Simulation summary

Formula  Space group  Case  Functional  Remark  Result
C2H6Zn  P2_1/c  -  TASK  doubtful  mh* (harmonic average over directions) 2.987 m_e
Sr3Sb2O8  R-3m  (0001) biaxial strain, ε = -1%  DFT-r2SCAN  -  a 5.875 Å; cell parameter along the c axis 20.39 Å; crystallographic density Dx 5.186 g/cm3; mean nearest-neighbour (NN) spacing 2.008 Å; shortest Sb nearest-neighbour distance 1.868 Å; longest Sb bond length in the first coordination shell 1.879 Å
intermetallic PtIn2  I4/mcm  with the lattice vectors of RhIn2  DFT (LDA)  -  theoretical VBM–CBM gap 0.0 eV
Sc2GeS4  C2/m  -  MACE-MPA-0 (machine-learned potential)  -  bulk modulus B 56 GPa